Computed values

AlCo$_{2}$Si in P4/mmm, No. 123 | r2SCAN meta-GGA | elastic constant C$_{13}$: 169.9 GPa | elastic constant C$_{33}$: 270.3 GPa | elastic constant C$_{44}$: 142.2 GPa | ν (Hill average): 0.271 | speed of sound (longitudinal, polycrystalline): 7.506 km/s | transverse sound velocity v$_{t}$ of the polycrystalline aggregate: 4.210 km/s
C$_{7}$Mo$_{3}$Nb$_{2}$W$_{2}$ in P3m1, No. 156 | SCAN+rVV10 | D(E) averaged from about 0.4 eV below to about 0.4 eV above E$_{F}$: 0.352 states/eV per atom
C$_{5}$Ti$_{8}$ in R$\bar{3}$m, No. 166, substitutional tantalum impurity at the titanium site (Ta$_{\mathrm{Ti}}$) (3-fold site), 1 out of 16 | r2SCAN meta-GGA | D(E) averaged from about 0.4 eV below to about 0.4 eV above E$_{F}$: 0.435 states/eV per atom
InMgYZn$_{2}$ in F222, No. 22 | vdW-DF-cx | D(E) averaged from about 0.4 eV below to about 0.4 eV above E$_{F}$: 0.467 states/eV per atom
As$_{2}$Ga$_{4}$PSb in Amm2, No. 38 | HSE06 hybrid DFT | calculated widest gap in the density of states around E$_{F}$: 0.500 eV | calculated electronic gap between occupied and empty levels: 0.500 eV
AcLaTe$_{4}$Tl$_{2}$ in P2/m, No. 10 | SevenNet-l3i5 (machine-learned potential) | atomic volume: 40 Å³ per atom
Au2Ni3Sn2 in R-3m, (0001) surface, 13.5 Å film | DFT (PBEsol) | surface energy per unit area: 1.3 J m⁻²
Au$_{8}$Cu(001) surface in I4/mmm, No. 139, 7.9 Å thick layer | BEEF-vdW | D(E) averaged from about 0.2 eV below to about 0.2 eV above E$_{F}$: 0.316 states/eV per atom
Au$_{2}$CaMg$_{2}$ in I4/mmm, No. 139 | HSE06 hybrid DFT | D(E) averaged from about 0.4 eV below to about 0.4 eV above E$_{F}$: 0.367 states/eV per atom
Cr$_{2}$Ta$_{5}$V in I4/mmm, No. 139 | DFT (PBEsol) | bulk modulus B$_{0}$: 216 GPa
LaMg$_{8}$(110) surface in I4/mmm, No. 139, 6.8 Å thick layer | DFT (PBEsol) | surface energy per unit area: 0.8 J m⁻²
FrHgLiSe$_{2}$(100) surface in I$\bar{4}$m2, No. 119, 8.8 Å thick layer | DFT (PBEsol) | ionization energy: 5.0 eV
Co$_{7}$Ta$_{6}$ μ phase | r2SCAN+rVV10 | D(E) averaged from about 0.4 eV below to about 0.4 eV above E$_{F}$: 1.086 states/eV per atom
Hf$_{5}$Zn(010) surface in Cmmm, No. 65, 19.4 Å thick layer | DFT (PBEsol) | D(E) averaged from about 0.2 eV below to about 0.2 eV above E$_{F}$: 1.245 states/eV per atom
Ga2AlNAs2 in Cm, (010) surface, 7.5 Å film | r2SCAN+SOC | electron affinity (EA): 3.7 eV
CdGa$_{2}$MgPt$_{4}$ in Cmmm, No. 65 | HSE06 hybrid DFT (remark: doubtful: it includes the strain energy of another functional's geometry) | excess enthalpy over a mechanical mixture of I4/mmm MgPt$_{2}$Ga and I4/mmm CdPt$_{2}$Ga: 4.204 meV per atom